{"compound": "N solute at the fcc Ir Σ3 (112)[11̄0] STGB", "system": "solute in interstitial positions, 5.52 per nm² of boundary area", "method": "r²SCAN + Landauer transport", "remark": "this method missed its lab check on pure metals' clean boundaries; the solute changed the boundary's structure; may not be converged", "excess specific resistance relative to the clean boundary [fΩ m²]": 0.1, "specific resistance [fΩ m²]": 0.674, "electron reflection coefficient R (mean) [%]": 57.4, "areal Landauer conductance [×10¹⁵ S/m²]": 0.8513}
{"compound": "α-aluminum oxide", "system": "point defect Mo_Al, charge +2, spin 1/2, about C1 symmetry, nucleus: Mo with 6 O at 1.81 to 2.02 Å, part of the defect and with the most spin", "method": "hybrid DFT (HSE06)", "Voronoi atomic spin population ρ [electrons]": 0.784, "net s-electron spin within the atom's projector augmented-wave sphere [electrons]": 0.003, "integrated d spin density inside the atomic PAW sphere [electrons]": 0.747, "N_f↑ − N_f↓ in the atom's PAW sphere [electrons]": 0.001}
{"compound": "wurtzite GaN with Be on 8.33% of the cation sites and Ge on 8.33% of the cation sites", "system": "stress-free, one quasi-random Ga40Be4Ge4N48 cell, uniform polarization reversal through the layered hexagonal structure", "method": "DFT (r2SCAN)", "remark": "the same calculation in r2SCAN+rVV10 missed its lab check; real films switch at far lower fields", "ideal coercive field from the steepest point of the switching energy profile, forward [MV/cm]": 36.6, "intrinsic coercive field from the maximum slope of the switching path, backward [MV/cm]": 36.1}
{"compound": "reaction of HF with Ge(GeH₃)₃(OGeH₃) in water to give GeF(GeH₃)₃ and GeH₃(OH)", "system": "in pure water, 1 M undissociated molecules, continuum solvation only", "method": "ωB97M-V/SMD//B3LYP-D4", "remark": "checked against only a few measurements; the continuum hydrates HF too weakly", "free-energy change ΔG from reactants to products at 25 °C [kJ/mol]": -38.4, "E_el(products) − E_el(reactants) [kJ/mol]": -29.2}
{"compound": "a-InGaO (In:Ga = 2:1)", "system": "O atom (neighbours In at 2.17 Å (which has 5 O), In at 2.18 Å (6 O), In at 2.18 Å (5 O), In at 2.29 Å (6 O)), defect-free, melt-quenched sample 7, broadened by 1 eV, energy scale aligned to the experimental peak of ZnO", "method": "LAK with a full core hole on r²SCAN geometries", "remark": "not checked against measurements; a learned potential made the glass", "X-ray absorption cross-section σ at O K-edge peak 1 of 2 [Mb]": 1.35, "oxygen K-edge photoabsorption cross section at peak 2 of 2 [Mb]": 0.82}
{"compound": "polar orthorhombic (Pca21) ZrO₂ with La on 6.25% of the cation sites and F on 3.12% of the anion sites", "system": "zero stress, single Zr₃₀La₂O₆₂F₂ SQS, homogeneous polarization switching via Pbcm, O ions crossing the cation planes", "method": "r²SCAN+rVV10", "remark": "not checked against measurements", "switching barrier E_b [meV per formula unit]": 133.4, "energy offset of the reversed-polarization state from the starting state, without dopant migration [meV per formula unit]": 5.5, "½ΔP on switching, c-axis component [μC cm⁻²]": 66.4}
{"compound": "isolated slab of 4 cation layers cleaved from bulk brookite TiO₂ parallel to (210)", "system": "orientation given for a 9.2 × 5.4 × 5.1 Å bulk cell, each surface carrying 4 adsorbed HF per 73 Å²", "method": "r²SCAN+rVV10", "remark": "not checked against measurements", "surface energy σ (mean of both faces, relative to the crystal and free HF at 0 K) [J m-2]": -0.40, "reaction energy per HF taken up by the bare film (negative if exothermic) [eV]": -1.711}
{"compound": "F-43m InAs host with manganese incorporated at 3.12% of the indium lattice positions (5.6×10²⁰ cm⁻³)", "system": "without spin-orbit coupling, r2SCAN+rVV10 cell size and shape kept as before doping, periodically spaced neutral dopants", "method": "DFT (r2SCAN)", "remark": "the same calculation in HSE06 missed its lab check", "optical bandgap increase with E_F lowered rigidly in the undoped host bands to give the same hole count [eV]": 0.396, "hole optical mass from rigid-band filling of the pure host to the same carrier concentration [m0]": 0.473, "unscreened plasma energy E_p for an equal density of holes in the frozen band structure of the undoped crystal [eV]": 1.27}
{"compound": "ordered Hf₀.₅Zr₀.₅O₂", "space_group": "#7", "system": "Al_Hf–Ti_Hf pair, polar orthorhombic phase, Hf and Zr in alternate (001) planes, charge 0, spin 1/2, about C1 symmetry, nucleus: Ti with 7 O at 1.84 to 2.71 Å, part of the defect, 2.71 Å from the atom with the most spin", "method": "r²SCAN on HSE06 geometries", "remark": "transition-metal guests' couplings missed their lab check; a lower, rearranged state exists; in a test radical the isotropic part was over 25% off the all-electron value", "A_iso(⁴⁷Ti) [MHz]": 1.44, "dipolar hyperfine constant T for ⁴⁷Ti (A∥ = a_iso + 2T) [MHz]": -0.06}
{"compound": "F-43m InP host with thallium incorporated at 3.12% of the indium lattice positions (6.1×10²⁰ cm⁻³)", "system": "without spin-orbit coupling, r2SCAN+rVV10 cell size and shape kept as before doping, periodically spaced neutral dopants", "method": "HSE06 on r²SCAN geometries", "remark": "not checked against measurements", "energy shift of the top of the valence band on doping, with the cores of the host atoms lined up [eV]": 0.015, "spectral weight P_Km(k) of the valence band edge state [%]": 100, "atom-projected weight of Tl at the valence band edge E_V [%]": 1.0, "change in CBM energy due to doping, with the host atom cores as reference [eV]": -0.044, "CBM spectral weight [%]": 98, "Tl-projected weight of the conduction-band edge [%]": 3.2}
{"compound": "O interstitial near the amorphous Al₂O₃/bixbyite In₂O₃(001) interface", "system": "a-Al₂O₃ side, 0.4 Å from interface 2, nearest neighbors 2 Al and 1 In (q = +2), 4 Al (q = -2)", "method": "hybrid DFT (HSE06)", "remark": "one site in one model; the defect moves or rebonds away from this site; its depth differs with its charge; this method missed its lab check; includes rebonding", "configuration coordinate displacement ΔQ for the 0/-2 transition [amu^½ Å]": 17.3}
{"compound": "diamond cubic Si", "space_group": "Fd-3m", "system": "Au on Si's site next to Bi on Si's site, charge +1, spin 3/2, about C3v symmetry, nucleus: Si with 4 Si at 2.34 to 2.36 Å, 6.4 Å from the atom with the most spin, mean of 3 alike", "method": "DD-PBE0 on HSE06 geometries", "remark": "the ground state is unsure; the isotropic part lacks core polarization", "isotropic part of the ²⁹Si hyperfine tensor [MHz]": -1.51, "A_dip(²⁹Si) (A∥ = A_iso + 2A_dip) [MHz]": -1.24}
{"compound": "zinc-blende BP", "space_group": "F-43m", "system": "Sc on B's site", "method": "DD-RSH-CAM", "q_min (lowest stable charge state) [e]": 0.00}
{"compound": "wurtzite AlN", "space_group": "P63mc", "system": "Y on Al's site next to interstitial N, charge 0, spin 1/2, about Cs symmetry, nucleus: N with 4 Al at 1.85 to 1.91 Å, 2.72 Å from the atom with the most spin, mean of 2 alike", "method": "hybrid DFT (HSE06)", "¹⁴N Fermi contact hyperfine constant [MHz]": 1.47, "¹⁴N anisotropic hyperfine constant b (A∥ = a + 2b) [MHz]": 0.67, "¹⁴N NQCC [MHz]": -0.71, "η_Q": 0.46, "Voronoi atomic spin population ρ [electrons]": 0.010, "net s-electron spin within the atom's projector augmented-wave sphere [electrons]": 0.001}
{"compound": "an O vacancy in amorphous In-Ga-Zn oxide (In:Ga:Zn = 1:3:6)", "system": "154-atom sample no. 3", "method": "HISS + transition-state theory with r²SCAN prefactors", "remark": "a learned potential made the glass; not checked against measurements", "log D (base 10, D in cm²/s) at 100 °C with E_F pinned at the CBM and trapping in the 0 charge state": -32.5, "log D (base 10, D in cm²/s) at 200 °C with E_F pinned at the CBM and trapping in the 0 charge state": -25.5, "log D (base 10, D in cm²/s) at 300 °C with E_F pinned at the CBM and trapping in the 0 charge state": -20.9}
{"compound": "hydroxylated monoclinic HfO2(-111), with 2.3 terminal OH and 2.3 bridging OH per nm²", "system": "band of the Hf-O stretch of O bonded to Hf and Mo (mixed with the antisymmetric Hf-O stretch of O bonded to three Hf and Mo; Mo-O stretch of O bonded to three Hf and Mo; one mode per cell) at the reacting site before the step O-MoO2Cl* + H2O → O-MoO2(OH)* + HCl (earlier: MoO2Cl2 binds at O-H and loses Cl as HCl), 1.3 nm² cell", "method": "DFT (PBEsol)", "mean bond distance of the stretching bonds [Å]": 2.196}